formula, system, method, remark, result
oxidative reaction of CH3C(O)OOH with the Si–Si linkage of the silicon model cluster Si(OH)₃–SiH₃ in aqueous medium, "with 3 extra water molecules treated explicitly, 1 mol L⁻¹ etchant, oxidation via a multistep mechanism", PBE0-D3(BJ)/SMD//B3LYP-D4, this method missed its lab check, Δ‡G at 25 °C (greatest increase from the reactants or any preceding local minimum) 82.4 kJ mol⁻¹; decadic logarithm of the Eyring–Polanyi rate per bond in s⁻¹ at 25 °C with etchant at 1 mol dm⁻³ -1.6
cleavage of the Si–Ge bond by aqueous HF₂⁻ in the Si(GeH₃)(OH)₂-GeH₃ cluster model of SiGe, "no further explicit waters, etchant at 1 mol/L, associative path", ωB97M-V/SMD//B3LYP-D4, "this method missed its lab check; with so few waters the separated reactants lie too high, so the etchant seems too reactive; ωB97M-V's barriers for Ge and SiGe are far above those from measured etch rates", Δ‡G at 25 °C (greatest increase from the reactants or any preceding local minimum) 35.3 kJ mol⁻¹; decadic logarithm of the Eyring–Polanyi rate per bond in s⁻¹ at 25 °C with etchant at 1 mol dm⁻³ 6.6; Eyring log(k_2/M⁻¹ s⁻¹) per bond at 25 °C and infinite dilution 7.2